Calculated properties

formula & case & method & remark & result \\
\hline
clean C54 TiSi$_2$(001) surface & Cl atom (bonded to Ti of the surface) of reacted WCl5 (split into Cl4W (on Si and Ti) and Cl (on Ti)), θ = 0.64 nm⁻² & RPBE ΔSCF on r²SCAN+rVV10 geometries & not checked against measurements; the thin slab distorts; the surface is metastable, as it has a lower form; other products may be lower & Cl 2p3/2 BE shift (after adding the work function of the surface without adsorbates, reference: Cl attached to H in HCl vapor) -5.64 eV \\
bare CoSi$_2$(111) slab whose topmost trilayer is Si–Co–Si & Cl atom (bonded to Mo, and to Si of the surface; one of 2 alike) of intact adsorbed MoCl5, θ = 0.91 nm⁻² & r²SCAN ΔSCF on r²SCAN+rVV10 geometries & not checked against measurements; at best metastable, as a reacted form is lower & Cl 2p3/2 BE shift (after adding the work function of the surface without adsorbates, reference: Cl attached to H in HCl vapor) -3.17 eV; Cl 2p3/2 BE shift, initial-state part (adsorbate-free surface WF added, reference: Cl bonded to H in gas-phase HCl) 0.96 eV; Cl 2p3/2 BE shift due to final-state effects, referenced to Cl bound to H in HCl vapor (WF of the adsorbate-free surface added to the BE) -4.13 eV \\
hydroxylated monoclinic HfO2(-111), with 2.3 terminal OH and 2.3 bridging OH per nm² & Cl atom (bonded to Si; accepting an H bond from O) of intact adsorbed SiMeCl3, coverage 0.76 per nm² & r²SCAN ΔSCF on r²SCAN+rVV10 geometries & not checked against measurements; at best metastable, as a reacted form is lower & core-level Cl 2p3/2 binding-energy shift (relative to Cl bonded to Si in gaseous SiMeCl3) -2.23 eV; initial-state part of the Cl 2p3/2 shift (relative to Cl bonded to Si in gaseous SiMeCl3) -0.96 eV; final-state (screening) part of the Cl 2p3/2 shift (relative to Cl bonded to Si in gaseous SiMeCl3) -1.27 eV \\
β-Si$_3$N$_4$(0001) carrying 6.0 F nm⁻² and 6.0 NH nm⁻² & Cl atom (bonded to Al; accepting an H bond from N) of intact adsorbed AlMe2Cl, θ = 0.67 nm⁻² & r²SCAN ΔSCF on r²SCAN+rVV10 geometries & not checked against measurements & E$_B$(Cl 2p3/2) minus E$_B$ of Cl bonded to Al in gaseous AlMe2Cl -1.32 eV; initial-state part of the Cl 2p3/2 shift (relative to Cl bonded to Al in gaseous AlMe2Cl) -0.22 eV; final-state (screening) part of the Cl 2p3/2 shift (relative to Cl bonded to Al in gaseous AlMe2Cl) -1.10 eV \\
clean Si(111)(2×2), adatom–rest-atom model & Cl atom (bonded to Si of the surface) of reacted BCl3 (split into BCl2 (on Si) and Cl (on Si)), θ = 0.65 nm⁻² & r²SCAN ΔSCF on r²SCAN+rVV10 geometries & not checked against measurements; the real surface's full reconstruction is left out; other products may be lower & Cl 2p3/2 binding energy shift relative to Cl bonded to B in gas-phase BCl$_3$ -2.85 eV; Cl 2p3/2 binding-energy shift excluding final-state relaxation, relative to Cl bound to B in gaseous BCl$_3$ -0.45 eV; final-state contribution to the Cl 2p3/2 core-level shift relative to Cl bonded to B in gas-phase BCl$_3$ -2.40 eV \\
clean (-111) face of ZrO$_2$ in the monoclinic phase & Cl atom (bonded to Al, and to Zr of the surface) of intact adsorbed AlMe2Cl, θ = 0.75 nm⁻² & r²SCAN ΔSCF on r²SCAN+rVV10 geometries & not checked against measurements & E$_B$(Cl 2p3/2) minus E$_B$ of Cl bonded to Al in gaseous AlMe2Cl -1.26 eV; initial-state part of the Cl 2p3/2 shift (relative to Cl bonded to Al in gaseous AlMe2Cl) 0.26 eV; final-state (screening) part of the Cl 2p3/2 shift (relative to Cl bonded to Al in gaseous AlMe2Cl) -1.52 eV \\
clean (0001) surface of cobalt & Cl atom (bonded to Hf, and to 3 Co of the surface; one of 2 alike) of intact adsorbed HfCp2Cl2, θ = 1.19 nm⁻² & r²SCAN ΔSCF on r²SCAN+rVV10 geometries & not checked against measurements & core-level Cl 2p3/2 binding-energy shift (relative to Cl bonded to Hf in gaseous HfCp2Cl2, after adding the adsorbate-free surface's work function) 0.29 eV; initial-state part of the Cl 2p3/2 shift (relative to Cl bonded to Hf in gaseous HfCp2Cl2, after adding the adsorbate-free surface's work function) 2.90 eV; final-state (screening) part of the Cl 2p3/2 shift (relative to Cl bonded to Hf in gaseous HfCp2Cl2, after adding the adsorbate-free surface's work function) -2.61 eV \\